Compound & Space group & Case & Theory & Remark & Result \\
\hline
oxygen interstitial (O_i) in a-In-Ga-Zn-O with In:Ga:Zn = 2:1:3 & - & at a site where it rests at charge 0 as a peroxide ion, with O bonded to In at 2.16 Å, In at 2.25 Å, In at 2.29 Å, and O bonded to Zn at 2.07 Å, Zn at 2.10 Å, Fermi level at the conduction band minimum, against ½O2 & HISS & a learned potential made the glass; not checked against measurements, and a related check on crystals missed; one site in one model & formation energy of the defect in the 0 charge state 0.88 eV \\
isolated Au atom on H–Si(111) with one H bonded to every outermost Si atom & - & - & HSE06//r2SCAN+rVV10 & the same calculation in r2SCAN+rVV10 missed its lab check on barriers; it has partly or wholly broken a bond of the surface & Ed (hopping, easiest direction) 0.652 eV \\
gaseous SnH2(NH2)2 & - & name: diamidodihydridotin & ωB97X-D3(BJ) & - & zero-point vibrational energy (ZPVE) 1.756 eV \\
gaseous PbMe⁻ & - & triplet, anion of: methyllead & ωB97X-D3(BJ) & - & Pb Hirshfeld charge -0.62 e; total Hirshfeld charge of the methyl group -0.38 e; net Hirshfeld spin population at the Pb site 1.89; Hirshfeld spin population on CH₃ 0.11 \\
the transition state of the gas-phase ligand exchange Ni(CH2CHCH2)Cp + Al(CH3)3 → Ni(CH2CHCH2)(CH3) + Al(CH3)2Cp & - & singlet path, step 1 of 2 & ωB97X-D3(BJ) & - & nickel–carbon distance for the bond that the reaction cleaves 2.09 Å; Mayer bond order of the Ni–C bond broken in the reaction 1.22; aluminum–carbon distance for the bond that the reaction cleaves 2.00 Å; Mayer bond order of the Al–C bond broken in the reaction 0.93; Ni–C distance (bond formed in the reaction) 2.58 Å; Mayer bond order of the new Ni–C bond made by the reaction 0.16 \\
Co(acac)2* → Co(CH3C(O)CHC(CH2)O)(acac)* + H* on Co(0001) & - & acac: acetylacetonate & rev-vdW-DF2 & this method missed its lab check; it probably has a faster way to split & transition-state energy relative to the adsorbed reactant 0.32 eV; Ea,app (from the gas-phase reactant) -2.25 eV \\
cadmium telluride & - & Cu incorporated on the Cd sublattice & r2SCAN+rVV10 & - & Bader charge of the Cu atom in charge state -1 0.24 e \\
amorphous SiO2 with 4.1 OH per 100 Å² of surface & - & HfCl4 adsorbed on a full inhibitor layer of methanesulfonic acid (bound by MeSO3H + OH* → CH3SO3* + H2O; 3.4 per nm²), 1.45 nm² periodic slab model & HSE06-D3(BJ)//r2SCAN+rVV10 & not checked against measurements; one patch of a glass that a learned potential made; the slab has a lower form & non-dissociative adsorption energy (negative if bound) -1.39 eV \\
CH3NHC* → CH2NHC* + H* on the Si-terminated CoSi2(111) surface & - & - & RPBE//rev-vdW-DF2 & not checked against measurements & energy change of the surface reaction, each species adsorbed on its own 0.28 eV \\
7-layer stack of H-MoTe2 in AbA BcB CaC AbA BcB CaC AbA stacking & - & stacking listed bottom to top, anions in uppercase & HSE06 on r2SCAN+rVV10 geometries & not checked against measurements & VB edge position at K relative to E_vac on the upper side -5.207 eV; fraction of the VBM probability density in layer 1 from the bottom 0.00 %; fraction of the VBM probability density in layer 2 from the bottom 0.00 %; fraction of the VBM probability density in layer 3 from the bottom 0.00 %; fraction of the VBM probability density in layer 4 from the bottom 0.00 %; fraction of the VBM probability density in layer 5 from the bottom 0.00 % \\
an intermediate of the gas-phase ligand exchange ReCl5 + AlH3 → ReHCl4 + AlH2Cl & - & triplet, with both the old and the new bonds, off the path & PW6B95-D3(BJ)//ωB97X-D3(BJ) & not checked against measurements; strong spin-orbit coupling is left out & ΔH_298 with respect to the isolated reactants -156.0 kJ/mol \\
uncovered (0001) face of ruthenium & - & O atom (bonded to C and Si, and to Ru of the surface) of intact adsorbed SiMe3(OEt), surface coverage 0.99 nm⁻² & r2SCAN ΔSCF on r2SCAN+rVV10 geometries & not checked against measurements; at best metastable, as a reacted form is lower & core-level O 1s binding-energy shift (relative to O bonded to C and Si in gaseous SiMe3(OEt), after adding the adsorbate-free surface's work function) 0.13 eV; initial-state part of the O 1s shift (relative to O bonded to C and Si in gaseous SiMe3(OEt), after adding the adsorbate-free surface's work function) 2.57 eV; final-state (screening) part of the O 1s shift (relative to O bonded to C and Si in gaseous SiMe3(OEt), after adding the adsorbate-free surface's work function) -2.44 eV \\
the reaction SiF* + H* → HF* + Si* on Si/Ti-terminated C54-TiSi2(131) (axes a < b < c) & - & - & optB88-vdW//rev-vdW-DF2 & not checked against measurements & energy change of the surface reaction, each species adsorbed on its own 0.59 eV \\
aluminum & Fm-3m, No. 225 & bismuth replacing aluminum at the 60-degree (1/2)⟨110⟩ dislocation, 1/2⟨110⟩(111) slip system, dislocation line along ⟨110⟩, one defect every 8.5 Å along the dislocation & r2SCAN on PBEsol geometries & this method missed its lab check & Eb to the dislocation, positive if attractive 0.91 eV \\
SiH(OSiH3)2–OSiH3 + HF/H3O⁺ reaction in water (Si–O cleavage, cluster model of hydrogen silsesquioxane) & - & with 3 extra water molecules treated explicitly, 1 mol L⁻¹ preassembled etchant, via an associative pathway & LC-ωPBE-D3(BJ)/SMD//B3LYP-D4 & this method missed its lab check; the change with temperature is unreliable & log10 of the Eyring rate constant per bond (s⁻¹) at 80 °C and 1 M preassociated etchant -0.4 \\
uncovered (110) face of molybdenum & - & surface Mo atom (bonded to 10 Mo, and to I of the adsorbate; 0.1 Å above the adsorbate-free surface's top heavy atom; one of 3 alike) beside intact adsorbed EtI, surface coverage 0.89 nm⁻² & r2SCAN on r2SCAN+rVV10 geometries & at best metastable, as a reacted form is lower & ground-state Bader charge of Mo 0.05 e; final-state Bader charge of Mo, including the core-hole charge -0.39 e; peak-to-peak variation of the initial-state molybdenum 3d5/2 shift among like atoms 0.08 eV \\
gaseous Ru(CNMe)⁺ & - & quartet, cation of: (methyl isocyanide)ruthenium & r2SCAN-D4//ωB97X-D3(BJ) & the doublet is spin-contaminated, so the true gap may differ much & ΔE_elec (doublet − quartet) 0.49 eV \\
(La, Ta) co-doped monoclinic ZrO2 (P21/c) with 6.25% La and 6.25% Ta on the cation sites & - & epitaxial constraint: polar phase (001), biaxial strain +2%, orientation of lowest energy for this phase, 1 SQS, Zr28La2Ta2O64 & r2SCAN+rVV10 & not checked against measurements & one third of the trace of the static dielectric tensor at fixed strain 21.7; strain-clamped static permittivity along the film normal, with both the long axis and the twofold axis in the plane of the film 25.2; ε∞ (mean) 4.87; lowest principal static κ at fixed strain 17.5; median principal value of the static relative permittivity tensor, constant strain 21.8; ε_max^S (static, largest principal value) 25.8 \\
α-Al2O3 & R-3c & C on Al's site next to Ga on Al's site, charge +1, C1 symmetry & PBEsol at r2SCAN's lattice & - & average distance between the defect C atom and 3 neighboring O atoms 1.301 Å \\
polar orthorhombic (Pca21) HfO2 with Mg on 3.12% of the cation sites and compensating vacancies on 1.56% of the O sites & - & (001)-oriented film at -1% biaxial strain, single Hf31MgO63 special quasirandom structure, lowest unconstrained polarization-switching path found for 32 formula units & r2SCAN+rVV10 & not checked against measurements; the path passes a structure below both polar states & polarization reversal barrier 32.3 meV per formula unit \\
amorphous Si3N4 with 4.3×10¹⁴ cm⁻² NH2 and 4.3×10¹⁴ cm⁻² NH & - & FC6H4NH2 adsorbed, 1.16 nm² periodic slab model & r2SCAN+rVV10 & not checked against measurements; one patch of a glass that a learned potential made; the reference surface relaxed to a lower form; the slab has a lower form & non-dissociative adsorption energy (negative if bound) -0.89 eV \\
reaction H2O + SiH(OH)2(SiH3) → Si(OH)3(SiH3) + H2 in aqueous solution & - & in pure water, 1 M undissociated molecules, continuum solvation only & DLPNO-CCSD(T)/CBS//B3LYP-D4 plus ωB97M-V/SMD solvation & checked against only a few measurements & change in Gibbs energy on reaction at 25 °C -89.6 kJ/mol \\
gas-phase dissociative ionization e⁻ + CoCp(C2H4)2 → CoCp(C2H4) + C2H4⁺ + 2 e⁻ & - & - & B2GP-PLYP-D3(BJ)//ωB97X-D3(BJ) & not checked against measurements; the double hybrid and the other functionals disagree; spin-contaminated & 0 K thermochemical threshold energy 12.39 eV \\
amorphous InGaZnO4 cooled from the melt at 270 K/ps & - & O atom (of a hydroxyl; neighbours Ga at 1.89 Å (which has 4 O), Zn at 2.00 Å (4 O), In at 2.48 Å (6 O); H at 1.017 Å; 1.02 Å from the defect) at interstitial H (charge +1; as a hydroxyl; nearest metals Zn at 2.4 Å, In at 2.6 Å, Ga at 2.6 Å, In at 2.8 Å and In at 2.9 Å) & r2SCAN with a full core hole & such values missed their lab check; a learned potential made the glass & E_onset(with defect) − E_onset(without defect) for the same atom's O K-edge absorption 1.60 eV; O K-edge XAS centroid shift vs. the same atom in the defect-free structure 1.53 eV \\